First-principles data

r2SCAN+U+rVV10 gives the orthorhombic Mn$_3$V$_2$O$_8$ (010) surface (space group Cmce, #64) a surface energy γ of 1.1 J m⁻².
r²SCAN gives rhombohedral Sc$_3$InO$_6$ (space group R-3, #148) a formation energy per atom of -3.3 eV atom⁻¹.